First-principles data

Within PET-MAD-S 1.6 (machine-learned potential), ZnSnCl6 (space group R-3) is found to have an elastic modulus C$_{44}$ of 22.23 GPa, a polycrystalline Poisson's ratio ν (Hill average) of 0.252, a polycrystalline longitudinal sound velocity of 4.178 km s⁻¹, a transverse wave speed c$_{T}$ in a polycrystalline solid of 2.406 km s⁻¹ and a θ$_{D}$ from elastic constants of 280.2 K.
Within PBEsol, BaCaPb (space group P4/nmm) is found to have an elastic modulus C$_{44}$ of 12.47 GPa, a polycrystalline Poisson's ratio ν (Hill average) of 0.260, a polycrystalline longitudinal sound velocity of 2.913 km s⁻¹, a transverse wave speed c$_{T}$ in a polycrystalline solid of 1.660 km s⁻¹ and a θ$_{D}$ from elastic constants of 163.0 K.
ordered In$_{0.2}$Al$_{0.8}$As$_{0.8}$Sb$_{0.2}$ (space group R3m) was studied in MACE-MPA-0 (machine-learned potential), where its elastic modulus C$_{44}$ equals 23.84 GPa, its polycrystalline Poisson's ratio ν (Hill average) equals 0.314, its Vickers hardness (empirical model) equals 4.120 GPa, its polycrystalline longitudinal sound velocity equals 4.913 km s⁻¹, its transverse wave speed c$_{T}$ in a polycrystalline solid equals 2.558 km s⁻¹ and its θ$_{D}$ from elastic constants equals 288.9 K.
K$_{2}$PbMnV$_{2}$O$_{8}$ (space group P-3m1) was studied in PET-OMat-S (machine-learned potential), where its elastic modulus C$_{44}$ equals 19.40 GPa, its polycrystalline Poisson's ratio ν (Hill average) equals 0.317, its polycrystalline longitudinal sound velocity equals 4.722 km s⁻¹, its transverse wave speed c$_{T}$ in a polycrystalline solid equals 2.444 km s⁻¹ and its θ$_{D}$ from elastic constants equals 329.3 K.